With r²SCAN, we obtain for AlLuRh (space group Pnma) an interband contribution to ε2 at 0.5 eV of 61, an interband contribution to ε2 at 0.75 eV of 43, an interband contribution to ε2 at 1 eV of 37, an interband contribution to ε2 at 1.25 eV of 33, an interband contribution to ε2 at 1.5 eV of 27 and an interband contribution to ε2 at 2 eV of 15.
With r²SCAN, we obtain for GeSiTa₄ (space group P4/mcc) an interband contribution to ε2 at 3 eV of 18 and an interband contribution to ε2 at 5 eV of 11.
Calculations on ScZr3C2 (space group P-3m1) with r²SCAN yield an interband contribution to ε2 at 3 eV of 12 and an interband contribution to ε2 at 5 eV of 8.8.
Calculations on CuSb₃V₂ (space group P4̄m2) with r²SCAN yield an interband contribution to ε2 at 3 eV of 22 and an interband contribution to ε2 at 5 eV of 12.